DFT results

At the r2SCAN+rVV10 level, the reaction H2O(g) → OH* + H* (dissociative adsorption; OH goes to the Al atom and H to the N atom) at two top atoms that face each other across a trough (bare Al and bare N) on bare AlN(10-10) (periodic surface cell, 1.23 nm²) (remark: not checked against measurements) shows a product energy referenced to the separated reactants of -2.86 eV.

According to r2SCAN, the H_i-Sr_La complex in hexagonal lanthanum(III) oxide (charge 0, C1 symmetry, atom: the defect's H, with 1 O, 1 Sr and 2 La as neighbours) has an ωE (stiffest axis, all other atoms clamped) of 3408 1/cm, a middle principal Einstein frequency of the atom with the rest of the lattice held fixed of 1122 1/cm and a ν̃_E (softest axis, all other atoms fixed) of 532 1/cm.